Na<sub>5</sub>Ca<sub>2</sub>SF<sub>2</sub> (space group P-3m1) by r2SCAN, harmonic → lowest optical phonon at Γ (negative if imaginary) by r2SCAN 26 cm⁻¹, highest phonon at Γ without the LO shift by r2SCAN 338 cm⁻¹, lowest phonon among the waves that double the cell (negative if imaginary) by r2SCAN 10 cm⁻¹, most imaginary phonon (negative, or 0 if there is none) by r2SCAN 0 cm⁻¹, top of the phonon spectrum by r2SCAN 338 cm⁻¹, mean phonon frequency by r2SCAN 152 cm⁻¹
Ti<sub>7</sub>GaC<sub>8</sub> (space group Fm-3m) by r2SCAN, harmonic → lowest optical phonon at Γ (negative if imaginary) by r2SCAN 148 cm⁻¹, highest phonon at Γ without the LO shift by r2SCAN 722 cm⁻¹, lowest phonon among the waves that double the cell (negative if imaginary) by r2SCAN 130 cm⁻¹, most imaginary phonon (negative, or 0 if there is none) by r2SCAN 0 cm⁻¹, top of the phonon spectrum by r2SCAN 722 cm⁻¹, mean phonon frequency by r2SCAN 415 cm⁻¹
rock-salt NbC by r2SCAN, harmonic → lowest optical phonon at Γ (negative if imaginary) by r2SCAN 512 cm⁻¹, highest phonon at Γ without the LO shift by r2SCAN 512 cm⁻¹, lowest phonon among the waves that double the cell (negative if imaginary) by r2SCAN 87 cm⁻¹, most imaginary phonon (negative, or 0 if there is none) by r2SCAN 0 cm⁻¹, top of the phonon spectrum by r2SCAN 649 cm⁻¹, mean phonon frequency by r2SCAN 376 cm⁻¹ [experiment: zone-centre TO phonon 17 THz (zone-centre optical mode, TO and LO not distinguished)]
CsAg3Hg2SnAs4Te2Se10 (space group C2), element: Cs by r2SCAN+rVV10, harmonic → lowest optical phonon at Γ (negative if imaginary) by r2SCAN 16 cm⁻¹, highest phonon at Γ without the LO shift by r2SCAN 270 cm⁻¹, lowest phonon among the waves that double the cell (negative if imaginary) by r2SCAN 11 cm⁻¹, most imaginary phonon (negative, or 0 if there is none) by r2SCAN 0 cm⁻¹, top of the phonon spectrum by r2SCAN 273 cm⁻¹, mean phonon frequency by r2SCAN 118 cm⁻¹